First-principles data

Task: estimate the r2SCAN result for Ca3Pb2O7 in Cmc2_1.
Answer: calculated min. direct gap 1.57 eV and calculated energy gap including spin-orbit interaction 1.57 eV

Q: What does HSE06 give for Sm3SbO3 in C2/m (remark: 4f levels left out)?
A: The calculated min. direct gap is 1.46 eV and the calculated energy gap including spin-orbit interaction is 1.03 eV.

Q: What does HSE06 give for ordered Ag2Te0.5Se2.5 in P-1?
A: The calculated min. direct gap is 0.75 eV.

Task: estimate the HSE06 result for Ba2InO3Br in P4/nmm.
Answer: calculated min. direct gap 3.80 eV and calculated energy gap including spin-orbit interaction 3.26 eV